First-principles data

When cubic Rb₃PoF (Pm3̄m) is calculated with PBEsol, the formation energy is -1.63 eV/atom.

When orthorhombic Ni₄InSn₂Sb (Pmm2) is calculated with r2SCAN, the bulk modulus is 120 GPa.

When tetragonal Mg₂Pb₂SnSe₅ (I4/mmm) (8 GPa) is calculated with HSE06, the calculated band gap is 0.19 eV.

When HgAl4As4S (R3m) is calculated with PET-OMAD-S (machine-learned potential), the elastic constant C44 is 28.53 GPa, the Poisson's ratio (Hill average) is 0.292, the longitudinal speed of sound in a polycrystal is 4.867 km/s, the transverse speed of sound in a polycrystal is 2.638 km/s and the elastic Debye temperature is 307.1 K.